r2SCAN meta-GGA predicts that CuBeP [P4/nmm] has a CBM effective mass of 0.43 m₀.